Computed values

crystal & symmetry & functional & average nearest-neighbor distance at the 6-coordinate Te site [Å] \\
\hline
Sc4GeSe2Te & P2/m, #10 & r2SCAN & 2.900 \\
Ca6Te2Se3 & C2/m, #12 & HSE06 & 3.126 \\
Na2AcLuTe4 & P2/m, #10 & HSE06 & 3.244 \\